DFT results

Task: estimate the PET-MAD-S 1.6 (machine-learned potential) result for hexagonal WTiCP in P-6m2, no. 187 (remark: without LO-TO splitting).
Answer: highest optical phonon frequency at Γ 593 1/cm